Computed values

## rock-salt vanadium monocarbide (space group Fm$\bar{3}$m), (001) facet, 4.2 Å thick layer
PBE results
WF: 3.93 eV
lab value: VC (Fm-3m): work function 3.85 eV (298 K)

## tetragonal LuNi$_{4}$P$_{2}$ (space group P4$_{2}$/mnm), (001) facet, 8.9 Å thick layer
PBEsol results
WF: 4.41 eV

## tetragonal TiIrO$_{4}$ (space group I$\bar{4}$m2), (100) facet, 7.7 Å thick layer
PBE results
WF: 5.84 eV

## orthorhombic PdAuSn$_{8}$ (space group C222), (010) facet, 11.5 Å thick layer
PBEsol results
WF: 4.09 eV